amorphous InGaZnO_x (In/Ga/Zn molar ratio 3/1/2), H atom (of a hydroxyl; nearest O at 0.998 and 1.67 Å; its O has Zn at 1.97 Å (which has 5 O), In at 2.31 Å (5 O), In at 2.34 Å (5 O)) at interstitial H (charge +1; as a hydroxyl; nearest metals Zn at 2.3 Å, Zn at 2.3 Å, In at 2.6 Å, In at 2.9 Å and In at 3.0 Å)
functional: HSE06 on r²SCAN geometries
remark: such values missed their lab check, which had only other elements; a learned potential made the glass
quadrupole coupling C_Q of ²H: 0.199 MHz
field-gradient asymmetry η: 0.09

amorphous phase of InGaZnO4 (3 K/ps quench), H atom (of a hydroxyl; nearest O at 0.997 and 1.74 Å; its O has In at 2.19 Å (which has 6 O), In at 2.20 Å (5 O), In at 2.29 Å (5 O)) at interstitial H (charge +1; as a hydroxyl; nearest metals In at 2.5 Å, In at 2.7 Å, In at 2.7 Å, Zn at 2.7 Å and Ga at 2.7 Å)
functional: r2SCAN
remark: such values missed their lab check, which had only other elements; a learned potential made the glass
quadrupole coupling C_Q of ²H: 0.202 MHz
field-gradient asymmetry η: 0.04

amorphous InGaZnO_x (In/Ga/Zn molar ratio 2/1/1), H atom (of a hydroxyl; nearest O at 0.989 and 1.77 Å; its O has Zn at 2.04 Å (which has 4 O), Zn at 2.18 Å (4 O), In at 2.18 Å (6 O)) at interstitial H (charge -1; as a hydroxyl; nearest metals In at 2.5 Å, Zn at 2.5 Å, In at 2.6 Å, In at 2.6 Å and Zn at 2.7 Å)
functional: LAK on r²SCAN geometries
remark: such values missed their lab check, which had only other elements; a learned potential made the glass; metals trap two of the electrons, and in HSE06 such forms are almost never as stable as charge +1
quadrupole coupling C_Q of ²H: 0.219 MHz
field-gradient asymmetry η: 0.09

indium zinc oxide (amorphous, 1 In per 1 Zn), H atom (of a hydroxyl; nearest O at 0.978 and 1.81 Å; its O has In at 2.12 Å (which has 5 O), In at 2.18 Å (5 O)) at an O vacancy holding two H (charge +2; as one H on metal and a hydroxyl; the missing O was bonded to 3 In and 1 Zn; nearest metals Zn at 1.9 Å, In at 2.2 Å, In at 2.2 Å, In at 2.7 Å and Zn at 3.3 Å)
functional: LAK on r²SCAN geometries
remark: such values missed their lab check, which had only other elements; a learned potential made the glass; the structure isn't a minimum in HSE06
quadrupole coupling C_Q of ²H: 0.248 MHz
field-gradient asymmetry η: 0.08

amorphous InGaZnO_x (In/Ga/Zn molar ratio 1/1/2), H atom (of a hydroxyl; nearest O at 0.970 and 2.37 Å; its O has Zn at 2.03 Å (which has 5 O), Zn at 2.07 Å (4 O), In at 2.48 Å (6 O)) at interstitial H (charge -1; as a hydroxyl; nearest metals Zn at 2.4 Å, Zn at 2.5 Å, Zn at 2.6 Å, In at 2.8 Å and Zn at 3.1 Å)
functional: HSE06 on r²SCAN geometries
remark: such values missed their lab check, which had only other elements; a learned potential made the glass; it may ionize in a larger cell; metals trap two of the electrons, and in HSE06 such forms are almost never as stable as charge +1
quadrupole coupling C_Q of ²H: 0.291 MHz
field-gradient asymmetry η: 0.05

amorphous InGaZnO_x (In/Ga/Zn molar ratio 3/1/1), H atom (neighbours In at 1.89 Å (which has 5 O), In at 1.99 Å (4 O); nearest O at 2.38 and 2.48 Å) at interstitial H (charge -1; as H on metal; nearest metals In at 1.9 Å, In at 2.0 Å, In at 2.7 Å, Zn at 2.9 Å and In at 3.2 Å)
functional: LAK on r²SCAN geometries
remark: such values missed their lab check, which had only other elements; a learned potential made the glass; usually not the lowest form at this charge; includes a lasting rearrangement of the glass
quadrupole coupling C_Q of ²H: 0.036 MHz
field-gradient asymmetry η: 0.74